Formula, Space group, Case, Functional, Remark, Result
Ca2CrN3, "C2/c, #15", (010) slab, r2SCAN meta-GGA, -, adsorption energy of whole NH3 in r2SCAN -0.82 eV
BeZnGe2As4, I-4, (114) surface, r2SCAN meta-GGA, may be polar, surface energy 0.90 J/m2
Ca7Bi2SiO6, "Cmcm, #63", -, r2SCAN meta-GGA, -, bulk modulus 59 GPa
CuZnSc2GaO6, "C2/m, #12", -, r2SCAN meta-GGA, -, bulk modulus 167 GPa
Hg3Al2C, P63/mmc, (10-12) surface, r2SCAN meta-GGA, -, surface energy 0.63 J/m2
Cu17Hg7Ge7PS32, P-42m, -, r²SCANh, -, computed band gap 0.95 eV
PbSb2(PO4)2(P2O7)2, R-3, (0001) surface, band alignment in G0W0 (on r²SCAN's bands), -, ionisation energy by G0W0 12.08 eV; electron affinity by G0W0 at the most stable face 8.61 eV
Cs2Cd3S4, "Ibam, #72", (010) slab, r2SCAN meta-GGA, -, ionization energy 4.97 eV
In2TiO3, Pnma, -, r2SCAN meta-GGA, -, density 5.06 g/cm³; energy above competing phases 111 meV/atom; cohesive energy 5.07 eV/atom
Ti2GeSi3, Pmma, (001) surface, r2SCAN meta-GGA, -, adsorption energy of whole H2O in r2SCAN -0.25 eV
MgBeHfS4, Pnma, -, r2SCAN meta-GGA, -, net moment 0.00 μB/atom
La3Mg4Cd4Hf2Ta3O24, "P1, #1", (001) slab, r2SCAN meta-GGA, -, surface energy 1.27 J/m2